Crystal; Space group; System; Theory; Remark; Surface energy [J/m²]
monoclinic Ba3Au4Sb4 (barium gold antimonide); C2/m; (311) slab; r2SCAN+rVV10; -; 0.64
monoclinic GaAlTe3 (gallium aluminum telluride); Cc; (13-3) slab; r2SCAN+rVV10; -; 0.51
beta1-InMg3 (0001); -; -; r²SCAN; -; 0.55
Heusler SnMnNi2 (221); -; -; r²SCAN; -; 1.53
monoclinic ordered Hf2.5Zr0.5N2 (401); C2/m; -; r²SCAN; -; 2.20
NaTl-type ZnLi (100); -; -; r²SCAN; -; 0.91
triclinic Ca3NiTi8F40 (calcium nickel titanium fluoride); P1; (111) slab; GGA-PBEsol; -; 0.13
tetragonal Sr-Ag-Sn compound SrAg2Sn2 (104); I4/mmm; -; r2SCAN+rVV10; -; 0.87
Dy2Ir2Zn; Immm; (101) surface; r²SCAN; -; 1.50
FeCo2B; Pnma; (111) surface; r²SCAN; -; 2.69
tetragonal Fe-Ni compound Fe5Ni4 (105); I4/mmm; -; r²SCAN; -; 2.55
orthorhombic K2WO4 (potassium tungsten oxide); Pnma; (001) slab; r2SCAN+rVV10; -; 0.38
orthorhombic Ta-Be compound TaBe (130); Cmcm; -; r²SCAN; -; 3.02
triclinic ordered CdAlSbTe0.875Se0.125 (110); P1; -; r²SCAN; -; 0.51
triclinic Pd4Ge (palladium germanide); P-1; (20-1) slab; r²SCAN; -; 1.37
hexagonal Sc-Pd compound ScPd5 (10-11); P6/mmm; -; r²SCAN; -; 0.90
rhombohedral Dy-Fe-Al compound Dy2Fe12Al5 (0001); R3m; -; r²SCAN; -; 1.88
triclinic Na8Tl7Ni8BF48 (001); P1; -; r²SCAN; may be polar; 0.32
hexagonal LuScO3 (lutetium scandium oxide); P63cm; (21-30) slab; r²SCAN; -; 1.33
monoclinic Ti8O9 (titanium oxide); C2/m; (110) slab; r²SCAN; -; 1.13
monoclinic Sr4GeN4 (021); C2/c; -; r²SCAN; -; 0.74
monoclinic Pd6P (palladium phosphide); P21/c; (11-2) slab; r²SCAN; -; 1.50
cubic V6CoSi (vanadium cobalt silicide); Pm-3; (211) slab, no spin; r²SCAN; -; 2.84
monoclinic HgCu2SiTe2Se2 (100); C2; -; r²SCAN; -; 0.28
monoclinic Ba-Rh-Au compound Ba6RhAu3 (001); P21/c; -; r²SCAN; -; 0.43
NbSi; Pnma; (210) surface; r²SCAN; -; 1.31
tetragonal ZnPrSbO (103); P4/nmm; -; r²SCAN; may be polar; 0.75
tetragonal SrCu9Si4 (strontium copper silicide); I4/mcm; (211) slab; r²SCAN; -; 1.52
triclinic In32RuAs7P24 (101); P1; -; r²SCAN; -; 0.64
rhombohedral Sc-Mn-Fe compound Sc2MnFe3 (10-17); R-3m; -; r²SCAN; -; 1.95
trigonal CsMo3Cl7 (cesium molybdenum chloride); P-31c; (10-11) slab; r2SCAN+U+rVV10; -; 0.20
GaTi3C2 MAX phase (20-21); -; -; GGA-PBEsol; -; 2.35